## Cu2HgGeS2Te2 in C2, +2% biaxial strain in the (010) plane, other dimensions held
LDA results
strain energy: 7.830 meV/atom
mean in-plane stress (negative in compression): 2.761 GPa

## Hf$_2$SnSe$_6$ in P$\bar{3}$m1, #164, +0.5% biaxial strain in the (0001) plane
HSE06+D3 results
cell volume per atom: 26.2 Å^3/atom